{"formula": "the gas-phase dissociative electron attachment e⁻ + MoCp(CO) → MoCp⁻ + CO", "xc": "CCSD(T)//ωB97X-D3(BJ)", "remark": "not checked against measurements; some of this molecule's thresholds have a large triples correction; a ground state's spin is unsure", "thermochemical onset at 0 K [eV]": 1.16}